First-principles data

We ran r2SCAN meta-GGA on a pair made of a Sb monovacancy and a Zn-on-Ga substitution in zinc-blende GaSb in F-43m and found that its charge-state transition level (0/+2) referenced to the VBM is -0.13 eV. When the (010) surface of CuInSeS in Cc (ending in Se over In) is calculated with r2SCAN meta-GGA, the surface energy is 0.45 J m⁻². We ran r2SCAN with HSE06 band edges on a Ni-on-Ta substitution in double perovskite Sr2YTaO6 and found that its 0–0 transition energy for hole capture starting from charge state -2 is 2.96 eV, its lattice relaxation energy for hole capture by the -2 charge state is 1.01 eV, its avg. phonon energy (h⁺ capture at q = -2) is 58 meV, its lower bound on the Huang–Rhys factor S for hole capture in charge state -2 is 17.3, its classical activation barrier to radiationless hole capture at a centre of charge -2 is 0.93 eV and its luminescence band maximum for radiative capture of a hole by the defect with charge -2 is 1.94 eV. When a pair made of an In-on-Zn substitution and an Al-on-Zn substitution in zinc-blende ZnSe is calculated with HSE06 hybrid DFT (remark: shallow levels aren't counted), the upper limit of the stable charge-state range is 2 e and the lowest stable q is 0 e.